LAK predicts that a neutral Cu-on-Mg antisite (next to 12 Cu and 4 Mg) in Mg3CdCu8 (space group P-4m2) (24-atom cell, from the pure elements) (remark: doubtful: it includes the strain energy of another functional's geometry) has a formation energy of 0.6 eV.

PET-OMat-S (machine-learned potential) predicts that a neutral native silicon interstitial in rhombohedral CoSi2 (space group R-3m) (Si-rich chemical potentials, 24 atoms per supercell, biaxial ε_∥ = -2.25% in (111)) has a formation energy of 2.3 eV.

PBE+D3(BJ) predicts that neutral antisite tellurium on the sulfur sublattice in trigonal Ga4Te3S (space group P3m1) (32-atom supercell at -2% equibiaxial strain parallel to (0001), pure elements as reservoirs) has a formation energy of 0.6 eV.

PW91 gives neutral antisite silicon on the germanium sublattice (site 2 of 2) in trigonal Ge2Si9C (space group P3m1) (48-atom supercell, elemental reference states) (remark: doubtful: it includes the strain energy of another functional's geometry) a formation energy of -0.2 eV.

MACE-MPA-0+D3(BJ) (machine-learned potential) predicts that a neutral O interstitial in GeS2 (space group P42/nmc) (24-atom cell, S-rich) has a formation energy of -0.6 eV.

DFT-PBE predicts that a neutral Li interstitial in Sn3Ge6Si (space group Cm) (30-atom cell, from the pure elements) has a formation energy of -0.1 eV.

SevenNet-0 (machine-learned potential) predicts that a neutral molybdenum vacancy in hexagonal La2TiMoN4 (space group P-6m2) (32-atom supercell, elemental reference states) has a formation energy of 2.0 eV.

DFT-PBEsol gives a neutral aluminum vacancy in orthorhombic AlB3P2Sb2 (space group Cmm2) (32-atom supercell, elemental reference states) a formation energy of 0.3 eV.

rev-vdW-DF2 predicts that neutral antisite sulfur on the selenium sublattice in hexagonal NbMoS2Se2 (space group P-6m2) (24-atom supercell, elemental reference states) (remark: doubtful: it includes the strain energy of another functional's geometry) has a formation energy of -0.7 eV.

DFT-r2SCAN predicts that neutral antisite tantalum on the molybdenum sublattice (site 1 of 2) in orthorhombic TaWMo2S8 (space group Pmm2) (24-atom supercell, elemental reference states) (remark: doubtful: it includes the strain energy of another functional's geometry) has a formation energy of -0.5 eV.

PW91 predicts that a neutral oxygen vacancy (site 1 of 3) in triclinic Ga2O3 (space group P-1) (30-atom host supercell, Ga-rich regime) (remark: doubtful: it includes the strain energy of another functional's geometry) has a formation energy of 0.6 eV.

SCAN predicts that a neutral aluminum vacancy in A15 Nb3Al (space group Pm-3n) (32-atom host supercell, Al-rich regime) (remark: doubtful: it includes the strain energy of another functional's geometry) has a formation energy of 4.1 eV.